Calculated properties

Q: What does ωB97X-D3(BJ) give for the transition state of the gas-phase ligand metathesis of TiH3I with SiH4 yielding TiH4 and SiH3I (singlet path)?
A: The imaginary-mode wavenumber (magnitude) is 149 cm-1, the titanium–silicon interatomic distance for the additional bond joining the reactants is 2.61 Å, the Mayer bond order (MBO) of the additional Ti–Si bond linking the reactants is 0.42, the titanium–hydrogen interatomic distance for the additional bond joining the reactants is 2.08 Å, the Mayer bond order (MBO) of the additional Ti–H bond linking the reactants is 0.19 and the Hirshfeld charge of the first reactant fragment is -0.04 e.

Task: estimate the r2SCAN+rVV10 result for an adatom of Mn on free-standing monolayer 2H-WS2 (remark: not checked against measurements).
Answer: binding energy of the free neutral atom to the sheet (positive if bound) 0.69 eV

Q: What does TASK give for an interfacial N dangling bond backed by three Ga, with F added, in Si3N4 on the polar faces of Al0.25Ga0.75N (1.0 Å into the Al0.25Ga0.75N from interface 2, the N face, (000-1), of Al0.25Ga0.75N against Si3N4) (remark: one site in one model; a lower structure may be missing; the passivant doesn't stay bonded at the defect; the defect moves or rebonds away from this site; a nearby site is lower; a lower state of another sort isn't counted; its depth differs with its charge; the same calculation in HSE06 missed its lab check)?
A: The (0/-1) charge transition level above the VBM of Al0.25Ga0.75N is 0.42 eV.

Task: estimate the r2SCAN+rVV10 result for the band of the rock of CH3 bonded to Ga (2 modes per cell) at the reacting site after the step AlMe2* → AlMe* + Me* (earlier: AlMe3 monomer dissociates at its bond to Me) on pristine amorphous InGaZnO4 (1.2 nm² cell) (remark: such values missed their lab check in r2SCAN+rVV10; one small patch, and a learned potential made the glass; the product may have lower forms).
Answer: lower end of the band's harmonic frequency range 749 cm-1 and max. harmonic freq. in the band 775 cm-1

Task: estimate the HSE06 result for the point defect Ge_La in A-type lanthanum(III) oxide (net spin 1 μB at charge 0 and 0 μB at charge -1, in a metastable form at charge -1) (remark: one charge is never the lowest (negative U); one vibration describes it poorly; the host also self-traps holes; such values missed their lab check).
Answer: emission bandwidth at 0 K for hole capture by a center of charge -1 0.44 eV

Task: estimate the DLPNO-CCSD(T)/CBS//B3LYP-D4 plus ωB97M-V/SMD solvation result for the aqueous cleavage of the Si-O bond of Si(OH)2F-OH by HF2⁻ with NH4⁺ (3 further explicit waters, etchant at 1 mol/L, its parts already together, associative path) (remark: this method missed its lab check; the change with temperature is unreliable).
Answer: base-10 logarithm of the per-bond Eyring rate in s⁻¹ at 80 °C and a pre-associated etchant concentration of 1 mol L⁻¹ 6.2

Task: estimate the optB86b-vdW on r2SCAN geometries result for Al impurity in nickel disilicide (No. 225) (rich limits set by the pure elements or spontaneous vacancies, ignoring other compounds) (remark: not checked against measurements).
Answer: equilibrium interstitial diffusion activation energy Q in the Ni-rich limit, measured from its lowest-energy site 5.69 eV and equilibrium interstitial diffusion activation energy Q in the Si-rich limit, measured from its lowest-energy site 5.19 eV

Task: estimate the HSE06 on r2SCAN geometries result for an O atom (bonded to 1 In and 2 Ga; 3.36 Å from the defect) at an O vacancy with two H 4.2 and 7.2 Å away (charge +2; as one H on metal and a hydroxyl; the missing O was bonded to 3 Ga; the metals nearest to the vacant site are Ga at 1.9 Å, Ga at 2.2 Å, Ga at 2.3 Å, Ga at 3.0 Å and Ga at 3.0 Å) in a-InGaO (In:Ga = 1:5) (remark: such values missed their lab check; a learned potential made the glass).
Answer: ¹⁷O QCC (C_Q) 5.27 MHz

Task: estimate the r2SCAN+rVV10 result for the reaction Sc* + F* + Ga(NMe2)3(g) → Sc(NMe2)* + GaF(NMe2)2(g) at a top Sc atom (originally bonded to 6 F) on ScF3(100) surface at a six-coordinate site (1.62 nm² cell) (remark: not checked against measurements).
Answer: reaction energy of the ligand's uptake 0.37 eV

Q: What does r2SCAN ΔSCF on r2SCAN+rVV10 geometries give for a Cl atom (in Cl2HSi; bonded to Si; one of 2 alike) of reacted SiHCl3 (split into Cl2HSi (on P) and Cl (on In)) on bare InP(110) (coverage 0.68 per nm²) (remark: not checked against measurements; other products may be lower)?
A: The E_B(Cl 2p3/2) − E_B(Cl 2p3/2, Cl bonded to Si in SiHCl3 gas) is -1.56 eV, the initial-state component of the Cl 2p3/2 binding energy shift with respect to Cl bound to Si in gaseous SiHCl3 is 0.42 eV and the final-state effect on the Cl 2p3/2 core-electron binding energy shift from Cl bonded to Si in gaseous SiHCl3 is -1.98 eV.

Q: What does r2SCAN with HSE06 band edges give for the point defect Ag_i in alpha-tellurium(IV) oxide (with the pure elements as reservoirs) (remark: a lower state may be missing; not checked against measurements)?
A: The midgap formation energy is 2.01 eV and the preferred defect charge q with the electron chemical potential at mid-gap is 1 e.

Q: What does ωB97M-V/SMD//B3LYP-D4 with no outer waters give for the aqueous [Y(C2H3O2)2(H2O)5]⁺ ion (tricapped trigonal prismatic, singlet, ligand bound by 4 carboxyl O; ligand, in any protonation state: acetate)?
A: The WBI_min(Y–O_carboxyl) is 0.28, the largest Wiberg index of the Y–O bonds to carboxyl donor atoms is 0.31, the lowest Y–OH2 Wiberg bond index is 0.27 and the highest Wiberg bond index (WBI) between Y and a coordinated water molecule is 0.29.

Task: estimate the r²SCAN result for S_Si at the (114)[1-10] symmetric tilt grain boundary in C11b MoSi2 (substituting on the most open Si site, one solute atom per 0.81 nm²) (remark: not checked against measurements).
Answer: segregation energy relative to a substitutional site in bulk MoSi2 (negative = favorable segregation) -1.19 eV

Q: What does r²SCAN give for zinc blende AlN with Li on 12.5% of the cation sites and Ta on 12.5% of the cation sites (stress-free, one quasi-random Al36Li6Ta6N48 cell) (remark: the same calculation in HSE06 missed its lab check)?
A: The theoretical bandgap energy (counting any defect levels) is 1.00 eV.

Task: estimate the r2SCAN+rVV10 result for the reaction GaCl3(g) + H* → GaCl2* + HCl(g) (exchange with a surface group; the two bonds swap partners) at a surface Ge atom on Ge(110) surface with H termination (1.36 nm² cell) (remark: not checked against measurements).
Answer: energy barrier measured from the adsorbed state 1.37 eV, E_TS relative to separated reactants 0.66 eV, ΔE‡_rev (adsorbed products) 0.87 eV and overall reaction barrier, maximum energy rise from any state to a subsequent state, including product desorption 1.37 eV

Task: estimate the r2SCAN on HSE06 geometries result for the C_N-V_B complex in boron nitride (No. 216) (charge 0, spin 1, about C3v symmetry, nucleus: N with 4 B at 1.56 to 1.58 Å, 2.46 Å from the atom with the most spin, mean of 6 alike) (remark: in a test radical the isotropic part was over 25% off the all-electron value).
Answer: isotropic part of the nitrogen-14 hyperfine tensor 3.59 MHz and dipolar hyperfine coupling T of ¹⁴N (A∥ = A_iso + 2T) 1.32 MHz

Q: What does r2SCAN+rVV10 give for a single Al adatom on Rh(110) (remark: this method missed its lab check on metal adatoms; the slab's magnetism may be an artefact)?
A: The adsorption energy referenced to the isolated gas-phase atom (negative if bound) is -5.436 eV.

Q: What does PBE0-D3(BJ)/SMD//B3LYP-D4 with 12 explicit outer waters give for the aqueous equilibrium [Mn(H2O)6]³⁺ + C2H4O7P2⁴⁻ ⇌ [Mn(C2H5O7P2)(OH)(H2O)3]⁻ + 2 H2O (ligand, in any protonation state: 1-hydroxyethane-1,1-diphosphonate) (remark: the same calculation in ωB97M-V/SMD missed its lab check; the method's mean absolute error on like measurements is 3.3 log units)?
A: The log K for binding at 25 °C is 29.1.

Q: What does PW6B95-D3(BJ)//ωB97X-D3(BJ) give for the gas-phase ligand exchange Ir(hfac)(CO)2 + SiH3N(CH3)2 → Ir(N(CH3)2)(CO)2 + SiH3OC(CF3)(CHC(CF3)(O)) (hfac: hexafluoroacetylacetonate) (remark: not checked against measurements; the saddle lies below the separated products; a far lower saddle may exist)?
A: The activation enthalpy ΔH‡ at 298 K for the singlet pathway from isolated reactants is 38.7 kJ mol⁻¹.

Q: What does dielectric-dependent r2SCAN hybrid on r2SCAN geometries give for N on As's site at the As core of the 30° Shockley partial in BAs (F-43m) (Burgers vector 1/6⟨112⟩, line along ⟨110⟩, glide plane (111), core structure: glide set, with its core atoms paired along the line, one defect per 13.5 Å of line) (remark: the same calculation in r2SCAN missed its lab check in Si; includes the potential of a charged line, which depends on the cell)?
A: The dislocation binding energy with the Fermi level at the middle of the band gap, positive if attractive, defect charge 0 in the bulk and -2 at the dislocation core is 2.21 eV.

Q: What does r²SCAN give for an O atom (bonded to 2 Ga and 1 Zn; 3.68 Å from the defect) at interstitial H (charge +1; as a hydroxyl; nearest metals Ga at 2.5 Å, Zn at 2.6 Å, Ga at 3.2 Å, Zn at 3.3 Å and Ga at 3.3 Å) in a-GaZnO (Ga:Zn = 2:1) (remark: not checked against measurements; a learned potential made the glass; includes a lasting rearrangement of the glass; without the cell's charged background, about 0.2 eV higher per unit of positive charge; with the core hole its sign may differ)?
A: The initial-state O 1s core-level binding energy shift relative to the O average in the defect-free film is 0.60 eV and the O 1s binding energy shift in the initial-state approximation, relative to the same atom without the defect is 0.02 eV.

Q: What does r2SCAN ΔSCF on r2SCAN+rVV10 geometries give for a Nb atom (bonded to 5 Cl, and to O of the surface) of intact adsorbed NbCl5 on Si(100)-(2×1), with one OH and one H on each dimer, and every OH on the same side of the row (coverage 0.85 per nm²) (remark: not checked against measurements; the surface is metastable, as it has a lower form; less sure for a transition metal in a compound)?
A: The initial-state contribution to the Nb 3d5/2 core-level shift relative to Nb bonded to 5 Cl in gas-phase NbCl5 is -0.62 eV.

Task: estimate the LC-ωPBE-D3(BJ)/SMD//B3LYP-D4 result for the aqueous cleavage of the Ta-O bond of TaO(OH)2-OTaO(OH)2 (a cluster model of Ta2O5) by oxalic acid (3 further explicit waters, etchant at 1 mol/L, a path on which the metal first binds the new group) (remark: this method missed its lab check; the change with temperature is unreliable; the metal has fewer neighbors than in many solids, so may react far more easily than its film; the metal may hold too few waters; ωB97M-V's barriers on metals are below measured ones; forms with a further bridge, which can be much lower, were left out).
Answer: log10 of the Eyring rate constant per bond (s⁻¹) at 80 °C and 1 M etchant 3.1

Q: What does PBEsol give for the band of the C-C stretch of CH bonded to two C and Ru (mixed with the bend of CH bonded to two C and Ru; 3 modes per cell) at the reacting site after the step O-H* + Ru(EtCp)(dmpd) → O-Ru(EtCp)* + Hdmpd (dmpd = 2,4-dimethylpentadienyl) on hydroxylated monoclinic HfO2(-111) slab carrying 2.3 bridging and 2.3 terminal OH groups per square nanometer (1.3 nm² cell) (remark: the product may have lower forms)?
A: The bond length averaged over the stretching bonds is 1.438 Å.